| Compound | Space group | Method | Result |
|---|---|---|---|
| (1 1 0) Cd8Se7S surface | F-43m | r2SCAN | surface energy per unit area 0.37 J m-2 |
| LiCu2Zn2 | I4/mmm | r2SCAN | magnetization M 0.00 μ_B/atom |